DFT results

| formula | space group | theory | remark | highest-frequency Γ mode without LO–TO splitting [cm⁻¹] |
|---|---|---|---|---|
| YZr5N6 | C2/m | PBEsol | without LO-TO splitting | 538 |
| Mg3PdGa2Al3 | P-62m | PET-OMat-S (machine-learned potential) | without LO-TO splitting | 279 |
| TiCoAl2 | R3m | EAM (force field) | doubtful: it relaxed to a cell whose proportions differ from the given one's by over 8%; without LO-TO splitting | 306 |
| Sc4CoCu3 | P4/mmm | r²SCAN | without LO-TO splitting | 276 |
| Mg4NiCu | P4/mcc | PBEsol | without LO-TO splitting | 291 |
| HfPdZn4 | P4/mmm | PET-OMAD-S (machine-learned potential) | without LO-TO splitting | 193 |
| SrRhZnIn | R3m | PET-OMAD-S (machine-learned potential) | without LO-TO splitting | 204 |
| ScHfCuGa | F-43m | PBEsol | without LO-TO splitting | 236 |
| Ca3YZr2N6 | C2/m | PET-MAD-S 1.6 (machine-learned potential) | without LO-TO splitting | 600 |
| Au3Ag4Sn2 | C2/m | PBEsol | without LO-TO splitting | 142 |
| BeZnS2 | Pmc2_1 | PET-OMAD-S (machine-learned potential) | without LO-TO splitting | 580 |
| FeIr2Pd | R3m | PBEsol | without LO-TO splitting | 317 |
| ZrCrAlC | P-6m2 | MACE-MPA-0 (machine-learned potential) | without LO-TO splitting | 537 |
| Ca3Cu4Ga4 | I-43m | MACE-MPA-0 (machine-learned potential) | without LO-TO splitting | 274 |
| Sc2NbZn | P4/mmm | SevenNet-l3i5 (machine-learned potential) | without LO-TO splitting | 235 |
| Cd2HgS2Te | Imm2 | Stillinger-Weber (force field) | without LO-TO splitting | 363 |
| YTi2Ir2 | I4/mmm | SevenNet-l3i5 (machine-learned potential) | doubtful: it relaxed to a cell whose proportions differ from the given one's by over 8%; without LO-TO splitting | 219 |
| KLi2SbSe4 | I-42m | PET-OMAD-S (machine-learned potential) | without LO-TO splitting | 303 |
| TiNbO4 | I41md | PBEsol | without LO-TO splitting | 674 |
| Ti3Ru2Sn3 | P-62m | MACE-MPA-0 (machine-learned potential) | without LO-TO splitting | 217 |
| V4Cr2Mn3 | P-3m1 | PBEsol | without LO-TO splitting | 321 |
| Mg2Cr2O7 | C2/m | PBEsol | without LO-TO splitting | 871 |
| Pd4Au3Sn | I4/mmm | PBEsol | without LO-TO splitting | 194 |
| Pt2Zn4AlSi | P-6m2 | PET-OMAD-S (machine-learned potential) | without LO-TO splitting | 382 |